Within GFN1-xTB (tight binding), Mo2S3Se (P3m1) (+1.2% uniaxial strain along [1-100]) (remark: doubtful: it relaxed to a cell whose proportions differ from the given one's by over 8%) is found to have a conduction-band effective mass of 0.80 m_0.
Within DFT-r2SCAN, triclinic Ag2CO3 (P-1) (on the lattice of Na2CO3) is found to have a conduction-band effective mass of 0.53 m_0.
Within DFT (LDA), tetragonal ordered PbZr0.5Ti0.5O3 (I4/m) (remark: doubtful) is found to have a conduction-band effective mass of 0.73 m_0.
orthorhombic Li2PbHfSe4 (Pmm2) (at 1 GPa) was studied in GLLB-SC (remark: doubtful), where its conduction-band effective mass equals 0.50 m_0.
Within DFT-PBE, tetragonal ordered Ti0.5Zr0.5SiO4 (I-4m2) (on the lattice of HfZrSi2O8) (remark: doubtful) is found to have a conduction-band effective mass of 4.06 m_0.
Within GFN1-xTB (tight binding), monoclinic GeSi2N4 (Pm) (-1% uniaxial strain along [001]) is found to have a conduction-band effective mass of 0.86 m_0.
cubic TiSiO4 (F-43m) was studied in DFT-PBE, where its conduction-band effective mass equals 3.78 m_0.
half-Heusler TiCoSb (at 4 GPa) was studied in r2SCAN+rVV10, where its conduction-band effective mass equals 1.94 m_0.
Within PBE+D3(BJ), rhombohedral ordered Ga0.8Al0.2As (R3m) is found to have a conduction-band effective mass of 0.04 m_0.
rhombohedral perovskite KNbO3 (+1% uniaxial strain along [11-20], other dimensions held) was studied in DFT-PBE, where its conduction-band effective mass equals 0.90 m_0.
orthorhombic tridymite (SiO2) (C2221) (+0.5% uniaxial strain along [100]) was studied in DFT-PBEsol, where its conduction-band effective mass equals 0.55 m_0. As measured, SiO2 (amorphous) has an electron mass of 0.5 m_e (film, tunnelling effective mass, thermally grown thin oxide, Fowler-Nordheim tunnelling).
monoclinic TiCl4 (P2/c) was studied in DFT (LDA) (remark: doubtful), where its conduction-band effective mass equals 4.01 m_0.
trigonal K3Cl2Br (P-3m1) (-1% biaxial strain in the (0001) plane) was studied in LDA (VWN), where its conduction-band effective mass equals 0.36 m_0.
tetragonal ordered Hf0.5Ti0.5O2 (I41md) (at 15 GPa) was studied in DFT-PBE, where its conduction-band effective mass equals 1.87 m_0.
tetragonal Sr3HfTi2O9 (P4/mmm) was studied in DFT-PBEsol, where its conduction-band effective mass equals 0.61 m_0.
rhombohedral LaCuSbCl (R3m) was studied in revPBE, where its conduction-band effective mass equals 1.70 m_0.